Computed values

Within HSE06 on r²SCAN geometries, an O atom (bonded to 2 Ga and 1 Zn; 3.08 Å from the defect) at an O vacancy holding one H (charge -1; as H on metal; the missing O was bonded to 2 In and 2 Zn; nearest metals In at 1.7 Å, Zn at 1.8 Å, In at 2.1 Å, Zn at 2.3 Å and Ga at 3.4 Å) in a-InGaZnO<sub>4</sub> at a low density of 5.24 g/cm³ (remark: such values missed their lab check; a learned potential made the glass; it may ionize in a larger cell; metals trap two of the electrons, and in HSE06 such forms are almost never as stable as charge +1) is found to have a quadrupole coupling C_Q of ¹⁷O of 5.40 MHz. Within r2SCAN, a dangling bond on an N atom bonded to two Si, near Si<sub>3</sub>N<sub>4</sub>/polar-GaN interfaces (2.4 Å into the amorphous Si3N4 from interface 2, the N face, (000-1), of GaN against Si3N4, total charge +1, reaction: N-H + H on an anion → bare N + H2) (remark: one path at one site in one model; a lower spin state wasn't relaxed; not checked against measurements) is found to have an energy of the transition state relative to the neutral dangling bond alone, H2 in the gas and a hole at the valence edge of GaN of 0.97 eV. An H atom (neighbours Zn at 1.68 Å (which has 3 O), Ga at 2.08 Å (4 O); nearest O at 2.41 and 2.53 Å; H at 1.52 Å) with the most spin in its sphere at an O vacancy holding two H (charge +1; as two H on metals; the missing O was bonded to 2 Ga and 1 Zn; nearest metals Ga at 2.0 Å, Zn at 2.0 Å, Ga at 2.4 Å, Zn at 3.1 Å and Ga at 3.2 Å) in amorphous gallium zinc oxide with an atomic Ga:Zn ratio of 1:1 was studied in HSE06 on r²SCAN geometries (remark: a learned potential made the glass; the structure isn't a minimum in HSE06; this form is never the stable one in HSE06), where its isotropic ¹H hyperfine coupling equals 621 MHz, its principal ¹H hyperfine value (smallest in size) equals 617 MHz, its principal ¹H hyperfine value (middle in size) equals 621 MHz and its principal ¹H hyperfine value (largest in size) equals 624 MHz. Within a collision-limit estimate on CCSD(T)//PBE0-D3(BJ) with Lindemann falloff, the gas-phase reaction SiCl3F → SiCl2F + Cl (remark: not checked against measurements) is found to have a log10 of an upper bound on the rate constant in s⁻¹ (300 °C, in 100 Pa of N2) of -25.7. the scandium–osmium neutral-atom pair in isolation (zero of energy at infinitely separated atoms, lowest electronic state obtained) was studied in scalar-relativistic Hartree-Fock (remark: not checked against measurements; lacks spin-orbit coupling, which matters here), where its interaction energy (1 Å apart) equals 137.3 eV, its interaction energy (1.1 Å apart) equals 84.30 eV, its interaction energy (1.2 Å apart) equals 51.82 eV, its interaction energy (1.3 Å apart) equals 31.59 eV, its interaction energy (1.4 Å apart) equals 19.16 eV and its interaction energy (1.5 Å apart) equals 11.81 eV. Rh_2 on the α-cristobalite SiO<sub>2</sub>(101) surface, surface Cl concentration 4.9 nm⁻² (lowest-energy geometry found, no chemical reaction with the support) was studied in HSE06+D3(BJ)//r²SCAN+rVV10 (remark: the same calculation in r2SCAN+rVV10 missed its lab check; rests on an intact structure that is metastable against reacting with the surface; the flat form may be barely stable, or a saddle), where its binding energy per atom against isolated adatoms (positive if bound) equals 0.32 eV, its energy to detach one atom as an isolated adatom equals 0.64 eV and its binding energy per atom against free atoms (positive if bound) equals 1.55 eV. P21/c ZrO<sub>2</sub> doped with 6.25% Ce on cation sites, the dopants filling adjacent cation planes in turn perpendicular to the b axis of the polar phase (supercell of Zr<sub>30</sub>Ce<sub>2</sub>O<sub>64</sub>, σ<sub>ij</sub> = 0 for all components) was studied in LDA (remark: not checked against measurements), where its mean optical permittivity equals 5.45. an O vacancy near the interface of amorphous Al2O3 on amorphous SiO2 (0.6 Å into the amorphous Al2O3 from interface 1, total charge 0, reaction: the O vacancy + H2 → 2 H on its cations) was studied in r2SCAN (remark: one path at one site in one model; not checked against measurements), where its energy of the initial state relative to the neutral site alone and H2 in the gas equals 0.70 eV, its energy of the transition state relative to the neutral site alone and H2 in the gas equals 1.36 eV and its energy of the final state relative to the neutral site alone and H2 in the gas equals -0.46 eV. an isolated pair of neutral Ru and Cs atoms (lowest electronic state found, relative to the separate atoms) was studied in scalar-relativistic MP2 (remark: not checked against measurements), where its interaction energy (0.8 Å apart) equals 668.8 eV, its interaction energy (0.9 Å apart) equals 425.7 eV, its interaction energy (1 Å apart) equals 272.9 eV, its interaction energy (1.1 Å apart) equals 174.1 eV, its interaction energy (1.2 Å apart) equals 111.7 eV and its interaction energy (1.3 Å apart) equals 71.71 eV. A surface O atom (bonded to H and 2 Ga; 0.1 Å below the adsorbate-free surface's top heavy atom) beside reacted acetic acid (split into C2H3O2 (on Ga) and H (on O)) on clean β-Ga<sub>2</sub>O<sub>3</sub>(010) slab (at a coverage of 0.73/nm²) was studied in r²SCAN on r²SCAN+rVV10 geometries (remark: the surface is metastable, as it has a lower form; other products may be lower), where its Bader charge of O (ground state) equals -1.32 e and its Bader charge of O (with the core hole, counting its charge) equals -0.86 e. Within rev-vdW-DF2, Al(CH<sub>3</sub>)Cl<sub>2</sub> surface species on an Al<sub>3</sub>Ta(110) slab with aluminum termination (remark: this method missed its lab check on binding energies) is found to have a harmonic free energy of adsorption at 10 Pa (200 °C) of -0.70 eV, a harmonic free energy of adsorption at 10 Pa (300 °C) of -0.44 eV and a harmonic free energy of adsorption at 10 Pa (400 °C) of -0.18 eV. Within PBE0-D3(BJ)//ωB97X-D3(BJ), IrCl(CO)<sub>3</sub> + NH<sub>3</sub> → IrH(NH<sub>2</sub>)Cl(CO)<sub>3</sub> (gas phase, oxidative addition) (remark: the same calculation in ωB97M-V missed its lab check on activation energies) is found to have an activation enthalpy at 298 K (from separated reactants, singlet path) of 160.5 kJ/mol. Substitutional Cu on the Al site in corundum (aluminum oxide) (charge 0, spin 1, about C3 symmetry, nucleus: Al with 6 O at 1.86 to 1.97 Å, 2.79 Å from the atom with the most spin, mean of 3 alike) was studied in PBEsol on HSE06 geometries, where its quadrupole coupling eQVzz/h of ²⁷Al equals 1.45 MHz and its net spin on the atom (in its Voronoi cell) equals -0.002 electrons. the aqueous cleavage of the Si-C bond of Si(OH)3-CH2NH2 (a cluster model of a low-k film, as made or after a plasma) by F⁻ (3 further explicit waters, etchant at 1 mol/L, associative path) was studied in PBE0-D3(BJ)/SMD//B3LYP-D4 (remark: this method missed its lab check), where its Gibbs energy barrier at 25 °C (largest rise from the reactants or any minimum reached first) equals 112.1 kJ/mol and its log10 of the Eyring rate per bond in s⁻¹ (25 °C, 1 mol/L of etchant) equals -6.8. the gas-phase dissociation TiF(NMe2) → TiF + NMe2 was studied in ωB97M-V//ωB97X-D3(BJ) (remark: not checked against measurements; unsure, as CCSD(T) disagrees), where its bond dissociation energy at 0 K equals 3.44 eV. the gas-phase dissociation LaMe → La + CH3 was studied in CCSD(T)//ωB97X-D3(BJ) (remark: not checked against measurements; spin-contaminated; an atom's spin-orbit lowering may be too small), where its bond dissociation energy at 0 K equals 2.65 eV. gaseous styrene was studied in binary-encounter-Bethe (BEB) theory on Hartree-Fock orbitals with an ωB97M-V threshold, where its peak total electron-impact ionization cross section equals 17.1 Å². AlH(CH<sub>3</sub>) on Al/Ni-terminated NiAl(110) with 8.5 preadsorbed CO per nm² (supercell area of 0.94 nm²) was studied in optB88-vdW//rev-vdW-DF2 (remark: the same calculation in rev-vdW-DF2 missed its lab check on clean surfaces; the layer rearranges into a higher form than its reference, and a lower one may exist; it binds differently on the clean surface), where its change in adsorption energy from the clean surface (positive if weaker) equals 0.41 eV. Within PBEsol, vanadium in an interstitial position in diamond (carbon) (at the energy minimum of the migration path) (remark: a rival form or path lies close; the same calculation in r2SCAN missed its lab check) is found to have a lowest principal value of the elastic dipole (positive if it expands the crystal) (charge 0) of 21.3 eV, a middle principal value of the elastic dipole (positive if it expands the crystal) (charge 0) of 45.1 eV and a highest principal value of the elastic dipole (positive if it expands the crystal) (charge 0) of 90.0 eV. acetylacetone (enol) adsorbed on Si(100)-(2×1), with one H on each dimer atom (coverage 0.85 per nm², reacted: C5H9O2 (with H from the surface, on Si)) was studied in rev-vdW-DF2//r²SCAN+rVV10 (remark: not checked against measurements; other products may be lower), where its reactive adsorption energy from the gas (negative if exothermic) equals -1.04 eV. polar orthorhombic (Pca21) Hf0.5Zr0.5O2 with Ga on 18.8% of the cation sites and compensating vacancies on 4.69% of the O sites (stress-free, one quasi-random Hf13Zr13Ga6O61 cell, lowest unconstrained path found for polarization reversal in 32 formula units) was studied in LDA (remark: not checked against measurements), where its switching barrier equals 74.0 meV per formula unit. A Hf atom (bonded to 6 O at 2.02 to 2.25 Å; 0.6 Å into the amorphous HfO2 from the interface) in a stack of HfO<sub>2</sub> on In<sub>2</sub>O<sub>3</sub> (both amorphous) was studied in HSE06 ΔSCF (remark: atoms' shifts narrowly missed their lab check; one small model of the interface; the frozen core made Hf's shifts 21% too large in test molecules), where its core-level Hf 4f binding-energy shift (relative to the mean line inside the amorphous HfO2) equals -0.08 eV. A neutral Si atom on Ga's site in clean GaAs(111)B-(2×2) surface (1.66 nm² supercell) was studied in r²SCAN+rVV10 (remark: this method missed its lab check; its electronic state is in doubt), where its segregation energy from the sixth atomic layer to the second atomic layer (negative if favourable) equals -0.41 eV. Within DD-RSH-CAM, substitutional C on the Te site in zinc-blende ZnTe is found to have a zero phonon line (electron capture at charge -1) of 2.07 eV, a relaxation energy (electron capture at charge -1) of 0.36 eV, a mean phonon energy (electron capture at charge -1) of 33 meV, a lower bound on the Huang Rhys factor (electron capture at charge -1) of 10.6, a classical barrier to nonradiative capture (electron capture at charge -1) of 2.07 eV and an emission peak if radiative (electron capture at charge -1) of 1.72 eV. Within CCSD(T)//PBE0-D3(BJ), the gas-phase reaction SiF3(NEt2) → SiF3 + NEt2 (remark: not checked against measurements) is found to have a bond dissociation enthalpy at 298 K of 443.6 kJ/mol. Within rev-vdW-DF2, splitting off of C from adsorbed COH, leaving adsorbed OH, on Si-terminated tetragonal MoSi<sub>2</sub>(112) (remark: not checked against measurements; the surface itself rearranges) is found to have a reaction energy (each species adsorbed separately) of -0.93 eV. Within r²SCAN+rVV10//rev-vdW-DF2, SiClI<sub>3</sub>* → SiI<sub>3</sub>* + Cl* on the Si-terminated TaSi<sub>2</sub>(10-12) surface (remark: the same calculation in rev-vdW-DF2 missed its lab check; the path may rise further; only an estimate, as no saddle converged; further bonds break past the saddle) is found to have an activation barrier from the adsorbed reactant of 0.29 eV and an energy of the transition state relative to the gas-phase reactant of -0.41 eV. hexafluoroacetylacetone (enol) adsorbed on bare Co(0001) (intact molecule, surface coverage 0.68 nm^-2) was studied in vdW-DF2 (remark: the same calculation in r2SCAN+rVV10 missed its lab check), where its adsorption energy (negative if bound) equals -0.38 eV. gaseous As(OMe)2 (name: dimethoxoarsenic) was studied in ωB97X-D3(BJ), where its As-O distance (center to ligand) equals 1.777 Å and its O-As-O angle equals 100 degrees. gaseous RuO2H⁻ (singlet, anion of: hydridodioxoruthenium) was studied in ωB97X-D3(BJ), where its harmonic wavenumber (mode 1 of 6 in ascending order) equals 289 cm-1, its harmonic wavenumber (mode 2 of 6 in ascending order) equals 345 cm-1, its harmonic wavenumber (mode 3 of 6 in ascending order) equals 704 cm-1, its harmonic wavenumber (mode 4 of 6 in ascending order) equals 955 cm-1, its harmonic wavenumber (mode 5 of 6 in ascending order) equals 1010 cm-1 and its harmonic wavenumber (mode 6 of 6 in ascending order) equals 1959 cm-1. Within r2SCAN, the tetragonal (P42/nmc) phase of Hf<sub>0.5</sub>Zr<sub>0.5</sub>O<sub>2</sub> doped with Mg on 6.25% of cation sites, with 3.12% of the O sites vacant for charge compensation (ε<sub>xx</sub> = ε<sub>yy</sub> = 0% referred to the polar phase's (001) plane, this phase's own lowest-energy orientation, one SQS realization, Hf<sub>15</sub>Zr<sub>15</sub>Mg<sub>2</sub>O<sub>62</sub>) (remark: not checked against measurements; the tetragonal cell is distorted, and is tetragonal only on average) is found to have a shortest edge of the pseudocubic cell of 5.056 Å, a middle edge of the pseudocubic cell of 5.077 Å and a longest edge of the pseudocubic cell of 5.236 Å. Within ωB97M-V//PBE0-D3(BJ), the gas-phase reaction RhCl(PF3)2 → RhCl(PF3) + PF3 (remark: not checked against measurements; unsure, as CCSD(T) disagrees; spin-orbit coupling is treated only roughly; a ground state's spin is unsure) is found to have a bond dissociation enthalpy at 298 K of 181.9 kJ/mol, a Gibbs energy of reaction at 298 K and 1 bar of 129 kJ/mol, a Gibbs energy of reaction at 500 K and 1 bar of 91 kJ/mol and a Gibbs energy of reaction at 700 K and 1 bar of 54 kJ/mol.